| Crystal | Space group | Theory | Formation enthalpy [eV/atom] |
|---|---|---|---|
| hexagonal TmZnIn | No. 194 | DFT-PBEsol | -0.4 |